First-principles data

hexagonal LaPd2In (P63/mmc); r2SCAN; field gradient Vzz (La) -7.74 ×10²¹ V/m²; field gradient's asymmetry (La) 0.00; quadrupole coupling size (La) 38.6 MHz; highest NQR line (La) 8.27 MHz; field gradient Vzz (In) 18.5 ×10²¹ V/m²; field gradient's asymmetry (In) 0.00